hydroxylated bixbyite In2O3(111), with 3.4 bridging OH per nm², reaction O-H* + MoO2Cl2 → O-MoO2Cl* + HCl (first ligand exchange), 1.78 nm² cell
functional: HSE06-D3(BJ)//r2SCAN+rVV10
remark: not checked against measurements
reaction energy (from the separated reactants to the separated products): -1.29 eV
reaction energy (from the separated reactants to the separated products, at the best site found): -1.44 eV
reaction energy (from the separated reactants to the adsorbed products, before desorption): -1.63 eV
desorption energy of the gaseous product: 0.34 eV

amorphous In-Ga oxide (In:Ga = 1:2), Ga atom (neighbours O at 1.88, 1.90, 1.94, 1.97 and 2.19 Å; nearest metal In at 3.12 Å; 3.05 Å from the defect) at an O vacancy holding two H (charge +1; as two H on metals; the missing O was bonded to 1 In and 2 Ga; nearest metals Ga at 1.8 Å, In at 2.4 Å, In at 3.1 Å, Ga at 3.3 Å and Ga at 3.4 Å)
functional: r²SCAN
remark: a learned potential made the glass; this method's Ga and In couplings were 30 to 70% too small in two measured radicals; the isotropic part lacks core polarization; this form is never the stable one in HSE06
isotropic ⁶⁹Ga hyperfine coupling: -19.9 MHz
principal ⁶⁹Ga hyperfine value (smallest in size): -16.6 MHz
principal ⁶⁹Ga hyperfine value (middle in size): -20.9 MHz
principal ⁶⁹Ga hyperfine value (largest in size): -22.4 MHz